Formula & Symmetry & System & Functional & Result & expt. \\
\hline
Sr3Cd2 & P4/mbm & - & DFT (r2SCAN) & magnetic moment per atom 0.00 μ_B/atom & - \\
Na2LiNb3O9 & P3c1 & - & r2SCAN, for one domain at 0 K & magnitude of the longitudinal piezoelectric coefficient d33 along c 13.5 pC/N & - \\
Ca2Pt & Fm-3m & - & DFT (r2SCAN) & volume per atom 27.8 Å³/atom & - \\
KBeBO3 & P21 & - & r2SCAN+rVV10 & enthalpy of formation -2.64 eV per atom & - \\
InGaS2 & P21/m & start: r²SCAN & derived from G0W0 from r2SCAN & calculated absolute difference between the G0W0 band gap and 2.3 eV 0.24 eV & - \\
Pt2Be & I4/mmm & - & DFT (r2SCAN) & minimum eigenvalue of the electron-phonon resistivity tensor ρe-ph at 300 K 3.96 μΩ·cm; ratio of the largest to the smallest principal resistivity 2.12; phonon-limited resistivity at 77 K from the Ziman formula (r2SCAN) 0.84 μΩ·cm; r2SCAN phonon-limited TCR at 300 K 0.365 % per K; τ_Drude (300 K, r2SCAN) 16.4 fs; ħω_p (r²SCAN) 7.87 eV & - \\
CdZnV4O12 & P-1 & - & DFT (r2SCAN) & electron density-of-states effective mass 7.28 m_0; m*e along the lightest axis 1.57 m_0; effective electron mass mn* in the direction of largest mass 8.74 m_0; energy of the next band above the CBM at the same k-point, relative to the CBM 0.30 eV; valence-band DOS effective mass 2.65 m_0; minimum eigenvalue of the hole effective-mass tensor 0.95 m_0 & - \\
CsCd(NO2)3 & R3 & - & DFT (r2SCAN) & density 3.93 g/cm3; energy above the convex hull of competing phases 101 meV per atom; cohesion energy 3.73 eV per atom & - \\
BaGaBi & P-3m1 & - & r2SCAN+rVV10 & magnetic moment per atom 0.00 μ_B/atom & - \\
NaBiO2 & C2/c & - & DFT (r2SCAN) & clamped-ion dielectric permittivity ε(∞) 4.76; wavenumber of the softest optical phonon 75 cm-1; frequency of the highest optical mode at the Γ point (LO–TO splitting included) 590 cm-1; in-phase vibration frequency of Na and its periodic replicas 177 cm-1 & - \\
MgBeSe2 & I-42d & - & DFT (r2SCAN) & volume per atom 21.3 Å³/atom & - \\
NaLiV2O6 & R3 & - & DFT (r2SCAN) & magnetic moment per atom 0.00 μ_B/atom & - \\
La3As2Te & P-3m1 & - & DFT (r2SCAN) & enthalpy of formation -1.90 eV per atom & - \\
rock-salt CdTe & Fm-3m & - & rev-vdW-DF2 & density 7.12 g/cm3; total DOS at the Fermi energy 0.525 per eV per atom & CdTe (F-43m): density = 5.85 g/cm³ (polycrystal, hot-pressed) \\
RbThSe4 & Cmmm & - & r2SCAN+rVV10 & volume per atom 31.2 Å³/atom & - \\
Cs12Zr6AsF33 & P1 & - & DFT (r2SCAN) & energy above the convex hull of competing phases 21 meV per atom & - \\
GaS & C2/m & - & hybrid DFT (HSE06) & calculated minimum direct band gap 2.21 eV & GaS (P63/mmc): smallest direct gap = 2.83 eV (single crystal, 298 K, peak position, possibly excitonic, reflection peak) \\
TcO3F & P21/c & - & r2SCAN+rVV10 & enthalpy of formation -1.59 eV per atom & - \\
B20 PtAl & P213 & - & phonons alone in PBEsol, at 300 K & electron mean free path λ (300 K) 17.7 nm & - \\
Na3LuSb2F12 & Pc & - & DFT (r2SCAN) & magnetic moment per atom 0.00 μ_B/atom & - \\
rutile IrO2 & - & - & vdW-DF3-opt2 & magnetic moment per atom 0.00 μ_B/atom & - \\
Nb2BeB2 & Cmcm & - & DFT (r2SCAN) & total solar absorptance of a smooth, flat surface 44 %; −Re(ε)/Im(ε) at a wavelength of 450 nm 0.00; spectral reflectance at 450 nm 48 %; polarization contrast in reflectance at 450 nm 2 points & - \\
BaZnPF & P4/nmm & - & DFT (r2SCAN) & r2SCAN-calculated ε_inf 6.40 & - \\
Ho3SbO3 & C2/m & temperature: 300 & Boltzmann equation in PET-OMat, on a structure that the potential relaxed and DFT didn't & isotropic average of the lattice thermal conductivity κl at 300 K from MLP-based BTE calculations 1.63 W/(m·K); phonon thermal conductivity in the direction of highest conductivity at 300 K from Boltzmann transport calculations with an ML potential 2.29 W/(m·K); lattice thermal conductivity along the least conductive direction at 300 K (BTE, machine-learned potential) 1.27 W/(m·K); κph anisotropy ratio (max/min, 300 K, MLFF + BTE) 1.80; direction-averaged LTC in the isotopically pure limit at 300 K (MLP-based phonon BTE) 1.63 W/(m·K); avg. phonon linewidth/frequency (300 K, BTE, ML potential) 5.9 % & - \\